Calculated properties

formula	functional	remark	ΔHTS (298 K, singlet, step 2 of 2, vs. separated reactants) [kJ/mol]
ligand-exchange pathway from BCl3 + AlH(CH3)2 to BHCl2 + Al(CH3)2Cl in the gas phase	PW6B95-D3(BJ)//ωB97X-D3(BJ)	not checked against measurements	-114.0